a-SiOCN (11 at.% H, Si40O40N18C10H14 supercell), reaction Si-N + H2S → Si-SH + H-N of one molecule with one Si-N bond, cleavage of one typical 1.74 Å bond between the attacked Si (bonded to 2 O, 2 N) and N (bonded to 3 Si, at 107° and 124° to the cleaved bond); r2SCAN on r2SCAN+rVV10 geometries (remark: not checked against measurements; the glass is a bond-switching model); reactant complex energy with respect to the isolated molecule and the empty glass: -0.30 eV
vitreous GeSe, reaction Ge-Ge + H2O → Ge-OH + H-Ge of one molecule with one Ge-Ge bond, one scissile bond of 2.65 Å chosen for a low-energy transition state, 2 Se and 2 Ge around the attacked Ge, 2 Se and 2 Ge around the leaving Ge at 99°, 108° and 140° to the scissile bond; rev-vdW-DF2 on r2SCAN+rVV10 geometries (remark: not checked against measurements; a learned potential made the glass); reactant complex energy with respect to the isolated molecule and the empty glass: 0.17 eV
BPSG (Si28B6P4O75 model, Si:B:P = 14:3:2), reaction P-O + HBr → P-Br + H-O of one molecule with one P-O bond, local environment of one typical 1.56 Å bond: 4 O around the attacked P, 1 P and 1 Si around the departing O, with a 138° bond angle at the latter; PBE0-D3(BJ) on r2SCAN+rVV10 geometries (remark: not checked against measurements; the glass is a bond-switching model); reactant complex energy with respect to the isolated molecule and the empty glass: -0.53 eV
amorphous SiO2 network averaging 1/6 OH group per Si atom (model stoichiometry Si36O75H6), reaction Si-OH + CH3OH → Si-OCH3 + H2O of one molecule with one Si-OH bond, one 1.62 Å bond screened for low product energy, nearest neighbours 4 O for the attacked Si and 1 H plus 1 Si for the leaving O, whose bond angle is 115°; r2SCAN+rVV10 (remark: not checked against measurements; the glass is a bond-switching model); reactant complex energy with respect to the isolated molecule and the empty glass: -0.76 eV
a-SiOₓ (x = 1.75, Si40O70 model), reaction Si-Si + HCl → Si-Cl + H-Si of one molecule with one Si-Si bond, one 2.3 Å bond picked to give a low product, attacked Si with 3 O + 1 Si and leaving Si with 3 O + 1 Si at 110°/110°/111° to the bond; r2SCAN on r2SCAN+rVV10 geometries (remark: not checked against measurements; the glass is a bond-switching model); reactant complex energy with respect to the isolated molecule and the empty glass: -0.20 eV
vitreous Nb2O5, reaction Nb-O + H2S → Nb-SH + H-O of one molecule with one Nb-O bond, single typical site: bond length 1.94 Å, Nb under attack with 7 O neighbors, departing O with 2 Nb neighbors and a bond angle of 166°; r2SCAN+rVV10 (remark: not checked against measurements; a learned potential made the glass; the search is unsure in glasses with a metal); reactant complex energy with respect to the isolated molecule and the empty glass: 0.40 eV
vitreous GeS2, reaction Ge-S + H2 → Ge-H + H-S of one molecule with one Ge-S bond, breaking one 2.25 Å bond, chosen for its low saddle-point energy, between an attacked Ge with 4 S ligands and a leaving S linking 2 Ge at an angle of 104°; r2SCAN on r2SCAN+rVV10 geometries (remark: not checked against measurements; a learned potential made the glass; other bonds change too; the molecule is no longer intact at the start; includes a lasting rearrangement of the glass); reactant complex energy with respect to the isolated molecule and the empty glass: -0.06 eV
vitreous Hf2Si2O5N2, reaction Hf-O + NH3 → Hf-NH2 + H-O of one molecule with one Hf-O bond, breaking one 2.02 Å bond, chosen for its low saddle-point energy, between an attacked Hf with 6 O ligands and a leaving O linking 2 Hf at an angle of 104°; r2SCAN+rVV10 (remark: not checked against measurements; a learned potential made the glass; other bonds change too; the search is unsure in glasses with a metal; includes a lasting rearrangement of the glass); reactant complex energy with respect to the isolated molecule and the empty glass: -0.52 eV